DFT results

ordered Ba0.25Ca0.75O (Pm-3m, cubic) | r2SCAN+rVV10 (remark: doubtful: it includes the strain energy of another functional's geometry) | formation energy: -3.02 eV per atom
Co3In2O8 (C2/m) | OFR2 | computed bandgap: 0.00 eV
red lead (Pb3O4) (Pbam, orthorhombic), P dopant on an O site (3-fold site), 1 in every 16 substituted | SevenNet-l3i5 (machine-learned potential) | energy of substitution: 3.08 eV
HgLi2HF6 (C2/m, monoclinic), neutral Li vacancy, 30-atom simulation cell | r2SCAN+SOC | electronic DOS in a window of about ±0.4 eV centered on the Fermi energy: 0.242 states/eV per atom
ordered In0.6Ga0.4As0.4Sb0.6 (I-4m2, tetragonal), (1 0 0) face, 4.4 Å thick film | HSE | E_vac − E_CBM: 3.97 eV
SnW2TeS3Se2, 2D sheet | r2SCAN+rVV10 (remark: doubtful) | electronic DOS in a window of about ±0.4 eV centered on the Fermi energy: 0.246 states/eV per atom
InSbSe3 (Cmc2_1, orthorhombic), 2D sheet, 1-layer | TM (remark: doubtful: it includes the strain energy of another functional's geometry) | formation energy: -0.39 eV per atom
GaTi4Ge7 (C2, monoclinic), Pb dopant on a Ge site (site 1 of 5), 1 in every 28 substituted | GGA-PBEsol | energy of substitution: 1.63 eV
NbMoCo4 (P-3m1) | GGA-PBEsol | formation energy: -0.11 eV per atom
HgCd2S3 (Cm, monoclinic), Cu dopant on a Cd site (site 4 of 4), 1 in every 12 substituted | r2SCAN+D4 (remark: doubtful: the moment doesn't fit the electron count, so bands are partly filled on this k-mesh) | total spin moment ms of the cell: 0.710 μ_B | largest atomic spin magnetic moment: 0.262 μ_B
Au3NiAs8 (R-3, rhombohedral), neutral As vacancy (next to 1 As, 2 Au and 1 Ni), 24-atom simulation cell | SCAN+rVV10 | electronic DOS in a window of about ±0.4 eV centered on the Fermi energy: 0.408 states/eV per atom
Rh4VMg3 (P4/mmm, tetragonal), (1 1 0) face, 6.5 Å thick film | DFT-LDA | electronic DOS in a window of about ±0.2 eV centered on the Fermi energy: 0.876 states/eV per atom | largest atomic spin magnetic moment: 0.003 μ_B
Sn3AuCa3Ge2 (P-62m, hexagonal), (10-10) face, 19.6 Å thick film | HSE | electronic DOS in a window of about ±0.2 eV centered on the Fermi energy: 0.309 states/eV per atom
ordered W0.6875Mo0.3125 (Pm, monoclinic), neutral Mo vacancy (site 3 of 4), 32-atom simulation cell | r²SCAN | electronic DOS in a window of about ±0.4 eV centered on the Fermi energy: 0.472 states/eV per atom
ordered Cd0.5Zn0.5S (Cm, monoclinic), (0 1 0) face, 7.9 Å thick film | HSE | mean NN distance: 2.346 Å | distance between the top and bottom atomic planes of the slab: 6.445 Å | shortest interatomic contact: 2.266 Å
Ni5Si (Pmmn, orthorhombic), (0 0 1) face, 9.8 Å thick film | WC | electronic DOS in a window of about ±0.2 eV centered on the Fermi energy: 1.257 states/eV per atom | spin polarization around the Fermi energy: -38.82 % | largest atomic spin magnetic moment: 0.353 μ_B